Computed values

formula & case & functional & remark & result \\
\hline
amorphous ternary oxide containing gallium and zinc in a mole ratio of 1 to 1 & O atom (neighbours Ga at 1.86 Å (which has 5 O), Ga at 1.88 Å (5 O), Zn at 1.94 Å (4 O), Zn at 2.45 Å (4 O); 2.51 Å from the defect) at interstitial H (charge -1; as H on metal; nearest metals Zn at 1.7 Å, Ga at 1.8 Å, Zn at 3.1 Å, Zn at 3.2 Å and Ga at 3.2 Å) & r2SCAN ΔSCF & not checked against measurements; a learned potential made the glass; usually not the lowest form at this charge; without the cell's charged background, about 0.2 eV higher per unit of positive charge & O 1s core-level shift (CLS) from the mean O binding energy in the pristine film -0.80 eV \\
InGaZnO$_4$ (amorphous, 6.9 surface OH per nm²) & O atom (in Cl2HOTi; bonded to H and Ti, and to Ga of the surface) of the adsorbed product of the step O-TiCl3* + H2O → O-TiCl2(OH)* + HCl (earlier: TiCl4 binds at O-H and loses Cl as HCl), coverage 0.86 × 10¹⁴ cm⁻² & PBEsol ΔSCF on r2SCAN+rVV10 geometries & not checked against measurements; one small patch, and a learned potential made the glass; the surface is metastable, as it has a lower form; the product may have lower forms & O 1s chemical shift referenced to the oxygen atom bonded to 2 H in the free H$_2$O molecule -2.67 eV \\